Computed values

Formula  Space group  Case  Functional  Result
hafnium(IV) oxide  Pca21, #29  point defect Al_Hf  DD-RSH-CAM  nearest-neighbour distance dNN of Al (neighbour: O), charge +1 1.82 angstrom; displacement of Al from the lattice site in charge state +1 0.46 angstrom; nearest-neighbour distance dNN of Al (neighbour: O), charge -1 1.88 angstrom; displacement of Al from the lattice site in charge state -1 0.26 angstrom
wurtzite ZnO  P63mc  Al on Zn's site  HSE06  nearest-neighbour distance dNN of Al (neighbour: O), charge +1 1.79 angstrom; displacement of Al from the lattice site in charge state +1 0.01 angstrom